First-principles data

Within LAK ΔSCF on r2SCAN geometries, a Zn atom (neighbours O at 1.96, 2.00, 2.06 and 2.22 Å; H at 1.74 Å; nearest metal In at 2.86 Å; 1.74 Å from the defect) at an O vacancy holding one H (charge -1; as H on metal; the missing O was bonded to 2 Ga and 1 Zn; nearest metals Zn at 1.4 Å, Ga at 1.4 Å, Ga at 2.0 Å, Zn at 3.4 Å and Zn at 3.7 Å) in amorphous InGaZnO4 (cooled at 3 K/ps) (remark: not checked against measurements; a learned potential made the glass; it may ionize in a larger cell; metals trap two of the electrons, and in HSE06 such forms are almost never as stable as charge +1; without the cell's charged background, about 0.2 eV higher per unit of positive charge) is found to have a Zn 2p XPS binding energy shift vs. the mean over Zn atoms in the defect-free film of -0.43 eV.